{"compound": "Si(110) covered with hydrogen except at the reacting site", "system": "band of the Ge-H stretch of GeH bonded to Ge and two Si (one mode per cell) at the reacting site before the step Cl* + H* → HCl(g) (at two bonded surface atoms (Ge-Cl and Ge-H)), computational cell 1.3 nm² in area", "method": "r²SCAN+rVV10", "harmonic wavenumber [cm-1]": 2077, "anharmonic wavenumber (Morse estimate) [cm-1]": 1996, "harmonic wavenumber with D in place of H [cm-1]": 1478}
{"compound": "β-phase Si3N4 (0001) surface with areal densities of 6.0 NH2/nm² and 6.0 NH/nm²", "system": "band of the rock of NH2 bonded to Si (the higher in wavenumber of 2 such; one mode per cell) at the reacting site after the step N-H* + HfCp(NMe2)3 → N-Hf(C5H5)(NMe2)2* + HNMe2, computational cell 1.5 nm² in area", "method": "rev-vdW-DF2", "remark": "such values missed their lab check in r2SCAN+rVV10; the product may have lower forms", "harmonic wavenumber [cm-1]": 932}
{"compound": "amorphous SiO2 with 4.1 OH per nm²", "system": "band of the antisymmetric Si-O stretch of O bonded to two Si (one mode per cell) at the reacting site after the step O-H* + SiHCl3 → O-SiHCl2* + HCl, 1.5 nm² cell", "method": "rev-vdW-DF2", "remark": "such values missed their lab check in r2SCAN+rVV10; one small patch, and a learned potential made the glass; the product may have lower forms", "harmonic wavenumber [cm-1]": 1103}